Calculated properties

formula & symmetry & case & method & result \\
\hline
MgO$_2$Zn & R$\bar{3}$m, no. 166 & +1% [11$\bar{2}$0] uniaxial strain & rigid-ion Morse (force field) & lowest zone-center optical phonon frequency (negative if imaginary) 119.4 cm-1 \\
Al$_2$F$_9$In & P4/mmm, no. 123 & - & PET-MAD-S 1.6+D3(BJ) (machine-learned potential) & lowest zone-center optical phonon frequency (negative if imaginary) -137.4 cm-1 \\
CuO$_2$Zn & P3m1, no. 156 & - & PBE & lowest zone-center optical phonon frequency (negative if imaginary) 81.31 cm-1 \\
Al$_2$HfO$_6$Sr & P4/mmm, no. 123 & - & PBE & lowest zone-center optical phonon frequency (negative if imaginary) -212.7 cm-1 \\
AlSn & P$\bar{6}$m2, no. 187 & -4.5% strain along the [0001] axis, no transverse cell relaxation & PET-OMAD-S (machine-learned potential) & lowest zone-center optical phonon frequency (negative if imaginary) 119.2 cm-1 \\
LaLuO$_3$ & P3m1, no. 156 & - & MACE-MPA-0+D3(BJ) (machine-learned potential) & lowest zone-center optical phonon frequency (negative if imaginary) 42.99 cm-1 \\
Al$_2$HfMgO$_6$ & Imm2, no. 44 & - & SevenNet-l3i5 (machine-learned potential) & lowest zone-center optical phonon frequency (negative if imaginary) -105.7 cm-1 \\
Ge$_2$O$_4$SnZn & I4mm, no. 107 & - & LDA & lowest zone-center optical phonon frequency (negative if imaginary) 58.90 cm-1 \\
HfS$_4$Sn & P$\bar{3}$m1, no. 164 & +1.2% biaxial strain parallel to (0001) & PBE+D3(BJ) & lowest zone-center optical phonon frequency (negative if imaginary) 26.20 cm-1; relative permittivity ε$_r$ (electronic contribution, averaged over directions) 8.197 \\
GaN$_8$Sc$_5$Y$_2$ & P4/mmm, no. 123 & - & r2SCAN & lowest zone-center optical phonon frequency (negative if imaginary) -167.8 cm-1 \\
TaW2Nb & Pmmm & - & PBEsol & lowest zone-center optical phonon frequency (negative if imaginary) 143.4 cm-1 \\
MoN & P63mc & at 8 GPa & CHGNet 0.3.0 (machine-learned potential) & lowest zone-center optical phonon frequency (negative if imaginary) 39.97 cm-1 \\